Simulation summary

Ca3In3Pt2 (P31m), Pd replacing Pt, 1 out of 6 / r2SCAN meta-GGA / ΔE_sub: 0.45 eV
Ir5PZr (P4/mmm), Na replacing Zr, 1 out of 4 / MACE-MPA-0 (machine-learned potential) / ΔE_sub: 4.50 eV